Formula	Space group	System	Method	Remark	Result	measured
tetragonal LiFeO2	I4_1/amd, no. 141	spins 90° spiral	DFT (LDA)	-	N(E) within ~0.4 eV of EF 0.740 states/eV per atom; maximum spin magnetic moment on a single atom 2.328 μ_B	LiFeO2 (tetragonal, I41/amd): ordered moment = 4.5 μB (for Fe, 77 K)
hexagonal ZnIn2GeO6	P-6m2, no. 187	-	MS2	doubtful: it includes the strain energy of another functional's geometry	E_form -1.55 eV/atom	-
RbIrSbO6	P312	+5.4% shear strain between [11-20] and [0001]	DFT-r2SCAN	-	magnetization M 0.33 Bohr magnetons per atom	-
LuIrAl	P-62m	-3.6% biaxial strain in the (0001) plane	TM	-	N(E) within ~0.2 eV of EF 0.771 states/eV per atom; average of the two in-plane principal stresses (tension taken as positive) -1.501 GPa	-
tetragonal ordered BaCoSi0.25Ge0.75	I4mm, no. 107	-	DFT-r2SCAN	-	a-axis lattice constant 5.650 angstrom; c lattice constant 20.27 angstrom; mass per unit volume 5.293 g cm⁻³; mean nearest-neighbour distance 2.620 angstrom; shortest Ge–X distance (X in the first shell) 2.328 angstrom; distance from germanium to the furthest atom in its first coordination sphere 2.329 angstrom	-
V3GaN	Cmcm	-	DFT-HSE06	-	theoretical VBM–CBM gap 0.00 eV	-
RbMoTeO6	P312	-	DFT-r2SCAN	-	N(E) within ~0.4 eV of EF 0.181 states/eV per atom	-
cubic Cs2PbHgCl6	Fm-3m, no. 225	-1.2% uniaxial strain along [111]	DFT-HSE06	-	theoretical lowest direct bandgap 3.157 eV; hole eff. mass (directional harmonic avg.) 0.474 mₑ; elastic strain energy 0.425 meV per atom; σ_uniaxial (tensile > 0) -0.277 GPa	-
Sn4CSi3	Amm2	-0.5% biaxial strain in the (001) plane	DFT-PBEsol	-	N(E) within ~0.2 eV of EF 0.108 states/eV per atom; elastic strain energy 0.405 meV per atom; average of the two in-plane principal stresses (tension taken as positive) -0.523 GPa	-
rhombohedral MnRu2Li	R-3m, no. 166	at 3 GPa	DFT-PBEsol	-	average volume per atom 11.7 Å3/atom	-
monoclinic ordered Cs1.5K0.5AgAs	Pm, no. 6	-	DFT-r2SCAN	-	hole eff. mass (directional harmonic avg.) 1.803 mₑ; Voigt–Reuss–Hill shear modulus 7.42 GPa; VRH Young's modulus 19.68 GPa; isotropic Poisson ratio (VRH) 0.325; aggregate compressional wave velocity VP 2.467 km/s	-
tetragonal Ti2VAu	P4_2/mmc, no. 131	-	PBEsol+SOC	doubtful: it includes the strain energy of another functional's geometry	E_form -0.33 eV/atom	-